First-principles data

Formula & System & Method & Remark & Mean per-molecule reaction energy (ΔE) [eV] & ΔE for re-adding the most weakly bound molecule to the layer [eV] \\
\hline
amorphous SiO$_2$ with 4.1 OH/nm² & full inhibitor layer of pivalic acid (bound by tBuCOOH + OH* → C5H9O2* + H2O), inhibitor coverage 2.8 nm⁻² (molecules), 1.45 nm² cell & optB88-vdW//r²SCAN+rVV10 & r2SCAN+rVV10 missed its lab check on layers' densities and losses; one patch of a glass that a learned potential made; the slab has a lower form & -0.18 & -0.16 \\